First-principles data

a thermal average over PBEsol's bands (fitted to HSE06's, with spin-orbit coupling) gives Zn5OS4 (I-4, No. 82) (carriers: holes) a m*h,cond (HSE06 bands) of 1.113 m_e. a thermal average over PBEsol's bands (fitted to HSE06's, with spin-orbit coupling) gives CdBe3Se4 (cadmium beryllium selenide) (I-42m, No. 121) (carriers: holes) a m*h,cond (HSE06 bands) of 0.552 m_e. a thermal average over PBEsol's bands (fitted to HSE06's, with spin-orbit coupling) gives BeGeN2 (I-42d, No. 122) (carriers: holes) a m*h,cond (HSE06 bands) of 0.851 m_e. a thermal average over PBEsol's bands (fitted to HSE06's, with spin-orbit coupling) predicts that AgScSe2 (P-3m1) (carriers: holes) has a m*h,cond (HSE06 bands) of 0.331 m_e. a thermal average over PBEsol's bands (fitted to HSE06's, with spin-orbit coupling) predicts that Ga4TeSe3 (P3m1) (carriers: holes) has a m*h,cond (HSE06 bands) of 0.307 m_e. a thermal average over PBEsol's bands (fitted to HSE06's, with spin-orbit coupling) predicts that the Ti-Au-Al compound TiAuAl (F-43m, No. 216) (carriers: holes) has a m*h,cond (HSE06 bands) of 3.014 m_e. a thermal average over PBEsol's bands (fitted to HSE06's) gives TmZr2Pt2AgSn3 (P3m1) (carriers: holes) a m*h,cond (HSE06 bands) of 0.594 m_e. a thermal average over PBEsol's bands (fitted to HSE06's) gives MoS2 (molybdenum sulfide) (P6_3/mmc, No. 194) a m*h,cond (HSE06 bands) of 0.649 m_e. a thermal average over PBEsol's bands (fitted to HSE06's) predicts that WSeS (P-6m2) (carriers: holes) has a m*h,cond (HSE06 bands) of 0.640 m_e. a thermal average over PBEsol's bands (fitted to HSE06's, with spin-orbit coupling) predicts that WTeSe (P6_3mc, No. 186) (carriers: holes) has a m*h,cond (HSE06 bands) of 0.722 m_e. a thermal average over PBEsol's bands (fitted to HSE06's, with spin-orbit coupling) predicts that InAlSb2 (indium aluminum antimonide) (I-42d, No. 122) (carriers: holes) has a m*h,cond (HSE06 bands) of 0.364 m_e.